crystal	space group	system	theory	remark	electron affinity [eV]
Sn2Ge3C	P3m1	(11-20) surface, 7.9 Å film	MGGAC	-	4.47
HgZn3SSe3	Cm	(010) facet, 6.0 Å film	DFT (r2SCAN)	-	3.96
BeCN2	I-42d	(110) surface, 8.1 Å film	r2SCAN+D4	-	1.78
Ti2Pt3S5Se5	Cm	two-dimensional crystal, 2 layers	HISS	doubtful: this k-mesh is coarse for a metal	5.50
Tl2S2Te	Cmc21	(110) facet, 5.9 Å film	hybrid DFT (HSE06)	-	2.63
YGe2NbO6	Amm2	(010) facet, 9.3 Å film	hybrid DFT (HSE06)	-	3.08
Zn5S4Te	I-4	(100) facet, 4.3 Å film	hybrid DFT (HSE06)	-	3.55
Sr2Pb	Pnma	(001) facet, 10.1 Å film	DFT (PBEsol)	-	2.53
In3GaSe3S	Pmc21	sheet, 1 layer	r2SCAN+D3(BJ)	doubtful	4.23
LaScO3	P-6m2	(11-20) surface, 11.9 Å film	DFT (PBEsol)	-	4.07
CsPdBr3	C2/m	(010) facet, 21.4 Å film	r2SCAN+SOC	-	4.75
CuNiSbS3	P212121	(001) facet, 12.1 Å film	HISS	-	3.91